rev-vdW-DF2//r2SCAN+rVV10 run on W(110) (clean surface), HfCl4 adsorbed on a full inhibitor layer of butylphosphonic acid (bound by BuPO3H2 → PC4H10O3* + ½ H2; 5.4 per nm²), less one molecule per cell,, 1.48 nm² surface unit cell (remark: not checked against measurements; the adsorbed precursor has a lower state, perhaps behind a barrier; the reference layer relaxed to a lower form) finished: molecular adsorption energy (negative if bound) = -0.43 eV